DFT results

δ′-NbN [P63/mmc], -1.6% uniaxial strain along [0001] by r²SCAN (remark: without LO-TO splitting) -> highest phonon wavenumber at q = 0 (without LO–TO splitting) 681 cm^-1
In2GaAlP4 [P3m1, no. 156], P = 4 GPa by PBEsol (remark: without LO-TO splitting) -> highest phonon wavenumber at q = 0 (without LO–TO splitting) 457 cm^-1
Ba2OsBiO6 [R-3, no. 148], uniaxial [1-100] strain of +1.5% by r²SCAN (remark: not the ground state; without LO-TO splitting) -> highest phonon wavenumber at q = 0 (without LO–TO splitting) 728 cm^-1
TaNb2S2Se4 [P3m1, no. 156], at the lattice parameters of TaPt2S2Se4 by rVV10 (remark: without LO-TO splitting) -> highest phonon wavenumber at q = 0 (without LO–TO splitting) 331 cm^-1
Zr3S4Se2 [C2/m], on the lattice of Sn3S4Se2 by r2SCAN+D3(BJ) (remark: without LO-TO splitting) -> highest phonon wavenumber at q = 0 (without LO–TO splitting) 320 cm^-1
B2 PdAl [Pm-3m], +1.2% biaxial strain in the (001) plane by EAM (force field) (remark: without LO-TO splitting) -> highest phonon wavenumber at q = 0 (without LO–TO splitting) 236 cm^-1
Hf4AgZn [P4/mmm, no. 123] by PBEsol (remark: without LO-TO splitting) -> highest phonon wavenumber at q = 0 (without LO–TO splitting) 174 cm^-1
AuAgCu2 [P4/mmm, no. 123] by EAM (force field) (remark: without LO-TO splitting) -> highest phonon wavenumber at q = 0 (without LO–TO splitting) 209 cm^-1
ordered Mg0.25Hg0.75O [Cmmm, no. 65] by PET-OMat-S (machine-learned potential) (remark: without LO-TO splitting) -> highest phonon wavenumber at q = 0 (without LO–TO splitting) 396 cm^-1
Li2InGaSe4 [I-4, no. 82], P = 6 GPa by r²SCAN (remark: without LO-TO splitting) -> highest phonon wavenumber at q = 0 (without LO–TO splitting) 463 cm^-1
CaBiS3 [C2/m, no. 12], at the lattice parameters of CaBiSe3 by PBEsol (remark: without LO-TO splitting) -> highest phonon wavenumber at q = 0 (without LO–TO splitting) 402 cm^-1
GdTeSe2O [P4/nmm, no. 129] by SevenNet-l3i5 (machine-learned potential) (remark: without LO-TO splitting) -> highest phonon wavenumber at q = 0 (without LO–TO splitting) 432 cm^-1
HfAlS [P4/nmm] by PET-OMAD-S (machine-learned potential) (remark: without LO-TO splitting) -> highest phonon wavenumber at q = 0 (without LO–TO splitting) 445 cm^-1
Mo2Ag2Cu [I4mm], +2.4% uniaxial strain along [001], other dimensions held by MACE-MPA-0 (machine-learned potential) (remark: without LO-TO splitting) -> highest phonon wavenumber at q = 0 (without LO–TO splitting) 179 cm^-1
CdZn4Se4Te [R3m], -1.6% biaxial strain in the (11-20) plane by r²SCAN (remark: without LO-TO splitting) -> highest phonon wavenumber at q = 0 (without LO–TO splitting) 239 cm^-1
YSF [Pnma] by r²SCAN (remark: without LO-TO splitting) -> highest phonon wavenumber at q = 0 (without LO–TO splitting) 358 cm^-1
SrGeNb2O8 [C2/m, no. 12] by HSE12s (remark: without LO-TO splitting) -> highest phonon wavenumber at q = 0 (without LO–TO splitting) 972 cm^-1
La3CoAl3Si2 [P-62m, no. 189] by PBEsol (remark: without LO-TO splitting) -> highest phonon wavenumber at q = 0 (without LO–TO splitting) 304 cm^-1
YAgSeS [P3m1, no. 156], (0001) in-plane biaxial strain of +1%, no out-of-plane cell relaxation by r²SCAN (remark: without LO-TO splitting) -> highest phonon wavenumber at q = 0 (without LO–TO splitting) 317 cm^-1
CaLa2TiO6 [R3] by PBEsol (remark: without LO-TO splitting) -> highest phonon wavenumber at q = 0 (without LO–TO splitting) 675 cm^-1
Au2AgCuIn2 [C2] by MACE-MPA-0 (machine-learned potential) (remark: without LO-TO splitting) -> highest phonon wavenumber at q = 0 (without LO–TO splitting) 192 cm^-1
Cs4Sn3PbSb4 [P3m1], -1.6% biaxial strain in the (10-10) plane by r²SCAN (remark: without LO-TO splitting) -> highest phonon wavenumber at q = 0 (without LO–TO splitting) 161 cm^-1
Ti3Mg2 [R-3m, no. 166] by PET-OMat-S (machine-learned potential) (remark: without LO-TO splitting) -> highest phonon wavenumber at q = 0 (without LO–TO splitting) 297 cm^-1
Ca6Se3O2 [C2/m, no. 12], (001) in-plane biaxial strain of +1%, no out-of-plane cell relaxation by PET-MAD-S 1.6 (machine-learned potential) (remark: without LO-TO splitting) -> highest phonon wavenumber at q = 0 (without LO–TO splitting) 298 cm^-1
NaLi3Sr2S4 [Cm, no. 8], at the lattice parameters of NaLi3Sr2Se4 by r²SCAN (remark: without LO-TO splitting) -> highest phonon wavenumber at q = 0 (without LO–TO splitting) 337 cm^-1
silver aluminium diselenide [P3m1, no. 156], at the lattice parameters of AgAlS2 by r2SCAN+D3(BJ) (remark: without LO-TO splitting) -> highest phonon wavenumber at q = 0 (without LO–TO splitting) 437 cm^-1
NaCaYF6 [P3] by r²SCAN (remark: without LO-TO splitting) -> highest phonon wavenumber at q = 0 (without LO–TO splitting) 433 cm^-1
MgAuZn2 [I4/mmm, no. 139] by PET-MAD-S 1.6 (machine-learned potential) (remark: without LO-TO splitting) -> highest phonon wavenumber at q = 0 (without LO–TO splitting) 263 cm^-1
BiSb3P4O4 [P1] by r2SCAN+D3(BJ) (remark: without LO-TO splitting) -> highest phonon wavenumber at q = 0 (without LO–TO splitting) 1047 cm^-1
C49 HfSi2 [Cmcm], at 16 GPa by HSE12 (remark: without LO-TO splitting) -> highest phonon wavenumber at q = 0 (without LO–TO splitting) 506 cm^-1
IrCuSn4 [P4/mmm, no. 123] by PET-OMat-S (machine-learned potential) (remark: without LO-TO splitting) -> highest phonon wavenumber at q = 0 (without LO–TO splitting) 160 cm^-1
Al2InP3 [P6322, no. 182], ε_biax = -3.6% in the (10-10) plane by LDA (remark: without LO-TO splitting) -> highest phonon wavenumber at q = 0 (without LO–TO splitting) 390 cm^-1